When BiAuO2 (P21/m) (gap: HSE06, wavelength: 633, thickness: 500) is calculated with r²SCAN with spin-orbit coupling, by independent particles and with the shift to HSE06's gap, at long wavelengths, the n(0) (IPA, with SOC) is 2.64 and the Δn(ω→0) (IPA+SOC) is 0.226.

We ran r²SCAN with spin-orbit coupling, by independent particles and with the shift to HSE06's gap, at long wavelengths on α-Bi2O2(SeO3) (Aem2) (gap: HSE06, wavelength: 589, thickness: 500) and found that its n(0) (IPA, with SOC) is 2.20 and its Δn(ω→0) (IPA+SOC) is 0.084.